Calculated properties

Within DFT (PBEsol), rutile-phase TiO₂ (film orientation: (001), biaxial strain: 0%, SG: I212121, axes: ideal rutile cell, a ≤ b) (remark: the same calculation in r2SCAN+rVV10 missed its lab check; its symmetry isn't settled; r2SCAN+rVV10 missed a lab check of how strain shifts anatase's soft mode; undoped rutile TiO2 comes out much too soft) is found to have a soft-mode fraction of the ionic dielectric constant along a of 0.93 and a proportion of the ionic dielectric response along b arising from the soft phonon of 0.93.
Within r2SCAN+rVV10, the rock-salt phase of MgO ((111) film at 0% biaxial strain, space group Fm-3m, pseudocubic axes a ≤ b ≤ c) (remark: this method missed its lab check; r2SCAN+rVV10 missed a lab check of how strain shifts anatase's soft mode) is found to have a soft-mode fraction of the ionic dielectric constant along a of 1, a proportion of the ionic dielectric response along b arising from the soft phonon of 1 and a fraction of the c-axis ionic permittivity due to the soft mode of 1.
Within DFT-LDA, BaTiO₃ perovskite (coherently strained (111) film, biaxial ε_∥ = -2%, R3m symmetry, referred to pseudocubic axes with c ≥ b ≥ a) (remark: the same calculation in r2SCAN+rVV10 missed its lab check; the cell is polar, so this may be a frozen ferroelectric's response; r2SCAN+rVV10 missed a lab check of how strain shifts anatase's soft mode) is found to have a soft-mode fraction of the ionic dielectric constant along a of 0.70, a proportion of the ionic dielectric response along b arising from the soft phonon of 0.70 and a fraction of the c-axis ionic permittivity due to the soft mode of 0.70.